Calculated properties

Crystal, Symmetry, Theory, Result
tin sesquiselenide, Cc, r2SCAN+rVV10, m*_DOS (electrons) 1.9 m_e; effective density of states for electrons at T = 300 K 6.6e+19 cm^-3; spacing of the two lowest CBs 0.15 eV; effective mass (holes) 0.68 m_e; hole density-of-states effective mass 1.4 m_e; NV (300 K) 4e+19 cm^-3
CH3OSCl, P21/c, r2SCAN+rVV10, m*_DOS (electrons) 1.4 m_e; effective density of states for electrons at T = 300 K 4.3e+19 cm^-3; spacing of the two lowest CBs 0.07 eV; effective mass (holes) 1.8 m_e; hole density-of-states effective mass 2.1 m_e; NV (300 K) 7.5e+19 cm^-3
half-Heusler VRuSb, -, DFT (r2SCAN), m*_DOS (electrons) 1.2 m_e; effective density of states for electrons at T = 300 K 3.2e+19 cm^-3; spacing of the two lowest CBs 0.89 eV; effective mass (holes) 0.87 m_e; hole density-of-states effective mass 3.4 m_e; NV (300 K) 1.6e+20 cm^-3
CsAgSe4 (cesium silver selenide), P2_12_12_1, r2SCAN+rVV10, m*_DOS (electrons) 2.4 m_e; effective density of states for electrons at T = 300 K 9.1e+19 cm^-3; spacing of the two lowest CBs 0.00 eV; effective mass (holes) 2.4 m_e; hole density-of-states effective mass 3.8 m_e; NV (300 K) 1.9e+20 cm^-3
HgMnSe2 (mercury manganese selenide), P3m1, r2SCAN+rVV10, m*_DOS (electrons) 3.2 m_e; effective density of states for electrons at T = 300 K 1.4e+20 cm^-3; energy difference from the first conduction band to the next with the same spin 0.46 eV; effective mass (holes) 0.94 m_e; hole density-of-states effective mass 2.1 m_e; NV (300 K) 7.7e+19 cm^-3
C15H9NO3, P-1, r2SCAN+rVV10, m*_DOS (electrons) 5.7 m_e; effective density of states for electrons at T = 300 K 3.4e+20 cm^-3; spacing of the two lowest CBs 0.05 eV; effective mass (holes) 2.8 m_e; hole density-of-states effective mass 3.6 m_e; NV (300 K) 1.7e+20 cm^-3
Dy6SeO12, R-3, DFT (r2SCAN), m*_DOS (electrons) 0.96 m_e; effective density of states for electrons at T = 300 K 2.4e+19 cm^-3; spacing of the two lowest CBs 2.76 eV; effective mass (holes) 3.7 m_e; hole density-of-states effective mass 10 m_e; NV (300 K) 8.4e+20 cm^-3
AuV3O9 (gold vanadium oxide), C2/c, DFT (r2SCAN), m*_DOS (electrons) 1.8 m_e; effective density of states for electrons at T = 300 K 6e+19 cm^-3; spacing of the two lowest CBs 0.36 eV; effective mass (holes) 2.2 m_e; hole density-of-states effective mass 8.0 m_e; NV (300 K) 5.7e+20 cm^-3
Na2ZnSbH, P2_1/m, DFT (r2SCAN), m*_DOS (electrons) 1.6 m_e; effective density of states for electrons at T = 300 K 5e+19 cm^-3; spacing of the two lowest CBs 0.00 eV; effective mass (holes) 0.75 m_e; hole density-of-states effective mass 2.9 m_e; NV (300 K) 1.3e+20 cm^-3
TbVO2(SeO3)2, P21/m, DFT (r2SCAN), m*_DOS (electrons) 7.7 m_e; effective density of states for electrons at T = 300 K 5.4e+20 cm^-3; spacing of the two lowest CBs 0.01 eV; effective mass (holes) 1.1 m_e; hole density-of-states effective mass 1.6 m_e; NV (300 K) 5e+19 cm^-3
Mn6O5F7, P1, r2SCAN+U, m*_DOS (electrons) 5.2 m_e; effective density of states for electrons at T = 300 K 3e+20 cm^-3; energy difference from the first conduction band to the next with the same spin 0.33 eV; effective mass (holes) 3.6 m_e; hole density-of-states effective mass 3.9 m_e; NV (300 K) 1.9e+20 cm^-3
Mn3VO8 (manganese vanadium oxide), Cmc2_1, r2SCAN+U, m*_DOS (electrons) 11 m_e; effective density of states for electrons at T = 300 K 9.6e+20 cm^-3; energy difference from the first conduction band to the next with the same spin 0.00 eV; effective mass (holes) 13 m_e; hole density-of-states effective mass 15 m_e; NV (300 K) 1.5e+21 cm^-3
MgHF, Pmn2_1, DFT (r2SCAN), m*_DOS (electrons) 1.4 m_e; effective density of states for electrons at T = 300 K 4e+19 cm^-3; spacing of the two lowest CBs 0.00 eV; effective mass (holes) 1.4 m_e; hole density-of-states effective mass 2.9 m_e; NV (300 K) 1.2e+20 cm^-3
CrNbMoO6 (chromium niobium molybdenum oxide), C2/c, r2SCAN+U, m*_DOS (electrons) 2.1 m_e; effective density of states for electrons at T = 300 K 7.7e+19 cm^-3; energy difference from the first conduction band to the next with the same spin 0.27 eV; energy separation to the opposite-spin conduction band minimum 0.70 eV; effective mass (holes) 2.2 m_e; hole density-of-states effective mass 2.2 m_e
K3YSi2O7, P6_3/mmc, DFT (r2SCAN), m*_DOS (electrons) 0.61 m_e; effective density of states for electrons at T = 300 K 1.2e+19 cm^-3; spacing of the two lowest CBs 0.44 eV; effective mass (holes) 2.2 m_e; hole density-of-states effective mass 3.8 m_e; NV (300 K) 1.9e+20 cm^-3
NaScMo2O8 (sodium scandium molybdenum oxide), P-3m1, DFT (r2SCAN), m*_DOS (electrons) 3.5 m_e; effective density of states for electrons at T = 300 K 1.6e+20 cm^-3; spacing of the two lowest CBs 0.00 eV; effective mass (holes) 3.8 m_e; hole density-of-states effective mass 6.7 m_e; NV (300 K) 4.3e+20 cm^-3
CeHf2MoO8 (cerium hafnium molybdenum oxide), Cmmm, r2SCAN+U, m*_DOS (electrons) 27 m_e; effective density of states for electrons at T = 300 K 3.6e+21 cm^-3; energy difference from the first conduction band to the next with the same spin 0.10 eV; effective mass (holes) 8.6 m_e; hole density-of-states effective mass 8.4 m_e; NV (300 K) 6.1e+20 cm^-3
Ca2ScPuN4 (calcium scandium plutonium nitride), P2/m, DFT (r2SCAN), m*_DOS (electrons) 2.4 m_e; effective density of states for electrons at T = 300 K 9e+19 cm^-3; energy difference from the first conduction band to the next with the same spin 0.05 eV; effective mass (holes) 1.2 m_e; hole density-of-states effective mass 1.8 m_e; NV (300 K) 5.9e+19 cm^-3
Li4PtCrO6 (lithium platinum chromium oxide), C2, DFT (r2SCAN), m*_DOS (electrons) 2.6 m_e; effective density of states for electrons at T = 300 K 1e+20 cm^-3; energy difference from the first conduction band to the next with the same spin 2.56 eV; energy separation to the opposite-spin conduction band minimum 1.74 eV; effective mass (holes) 3.9 m_e; hole density-of-states effective mass 2.5 m_e
Ba2CrO4 (barium chromium oxide), P2_1/c, r2SCAN+U, m*_DOS (electrons) 1.5 m_e; effective density of states for electrons at T = 300 K 4.7e+19 cm^-3; energy difference from the first conduction band to the next with the same spin 0.14 eV; effective mass (holes) 6.0 m_e; hole density-of-states effective mass 5.2 m_e; NV (300 K) 3e+20 cm^-3
Sr3Te4O11, P-1, DFT (r2SCAN), m*_DOS (electrons) 3.0 m_e; effective density of states for electrons at T = 300 K 1.3e+20 cm^-3; spacing of the two lowest CBs 0.16 eV; effective mass (holes) 6.0 m_e; hole density-of-states effective mass 7.8 m_e; NV (300 K) 5.5e+20 cm^-3
CrPSe4, P-1, r2SCAN+rVV10, m*_DOS (electrons) 2.6 m_e; effective density of states for electrons at T = 300 K 1.1e+20 cm^-3; energy difference from the first conduction band to the next with the same spin 0.34 eV; effective mass (holes) 3.0 m_e; hole density-of-states effective mass 5.3 m_e; NV (300 K) 3e+20 cm^-3
CsHgNpTe3 (cesium mercury neptunium telluride), Cmcm, r2SCAN+rVV10, m*_DOS (electrons) 0.24 m_e; effective density of states for electrons at T = 300 K 3e+18 cm^-3; energy difference from the first conduction band to the next with the same spin 0.54 eV; energy separation to the opposite-spin conduction band minimum 0.06 eV; effective mass (holes) 0.58 m_e; hole density-of-states effective mass 0.74 m_e
CsBi4F13 (cesium bismuth fluoride), I-4, DFT (r2SCAN), m*_DOS (electrons) 4.0 m_e; effective density of states for electrons at T = 300 K 2e+20 cm^-3; spacing of the two lowest CBs 0.35 eV; effective mass (holes) 7.7 m_e; hole density-of-states effective mass 11 m_e; NV (300 K) 9.4e+20 cm^-3
SrCdAsI, R-3m, r2SCAN+rVV10, m*_DOS (electrons) 0.41 m_e; effective density of states for electrons at T = 300 K 6.5e+18 cm^-3; spacing of the two lowest CBs 0.42 eV; effective mass (holes) 0.87 m_e; hole density-of-states effective mass 1.9 m_e; NV (300 K) 6.6e+19 cm^-3
Ba3GeO, Imma, r2SCAN+rVV10, m*_DOS (electrons) 0.33 m_e; effective density of states for electrons at T = 300 K 4.8e+18 cm^-3; spacing of the two lowest CBs 0.02 eV; effective mass (holes) 0.26 m_e; hole density-of-states effective mass 0.35 m_e; NV (300 K) 5.2e+18 cm^-3
elpasolite Rb2KBiF6, -, DFT (r2SCAN), m*_DOS (electrons) 11 m_e; effective density of states for electrons at T = 300 K 8.8e+20 cm^-3; spacing of the two lowest CBs 0.50 eV; effective mass (holes) 3.2 m_e; hole density-of-states effective mass 6.8 m_e; NV (300 K) 4.4e+20 cm^-3
SbAsO4, C2/c, DFT (r2SCAN), m*_DOS (electrons) 1.5 m_e; effective density of states for electrons at T = 300 K 4.6e+19 cm^-3; spacing of the two lowest CBs 1.10 eV; effective mass (holes) 4.7 m_e; hole density-of-states effective mass 9.9 m_e; NV (300 K) 7.8e+20 cm^-3
BaMg2MnTe4, Cmcm, r2SCAN+rVV10, m*_DOS (electrons) 1.5 m_e; effective density of states for electrons at T = 300 K 4.4e+19 cm^-3; energy difference from the first conduction band to the next with the same spin 0.00 eV; effective mass (holes) 0.93 m_e; hole density-of-states effective mass 1.2 m_e; NV (300 K) 3.4e+19 cm^-3
Zn2OF2, Ibam, DFT (r2SCAN), m*_DOS (electrons) 0.35 m_e; effective density of states for electrons at T = 300 K 5.3e+18 cm^-3; effective mass (holes) 1.2 m_e; hole density-of-states effective mass 4.4 m_e; NV (300 K) 2.3e+20 cm^-3; VB1–VB2 splitting 0.78 eV
C14H8Br2N2O2Re, P-1, r2SCAN+rVV10, m*_DOS (electrons) 17 m_e; effective density of states for electrons at T = 300 K 1.7e+21 cm^-3; energy difference from the first conduction band to the next with the same spin 0.84 eV; effective mass (holes) 19 m_e; hole density-of-states effective mass 9.8 m_e; NV (300 K) 7.7e+20 cm^-3
Tl2MgF8 (thallium magnesium fluoride), C2/m, DFT (r2SCAN), m*_DOS (electrons) 0.48 m_e; effective density of states for electrons at T = 300 K 8.3e+18 cm^-3; spacing of the two lowest CBs 2.53 eV; effective mass (holes) 5.6 m_e; hole density-of-states effective mass 10 m_e; NV (300 K) 8.2e+20 cm^-3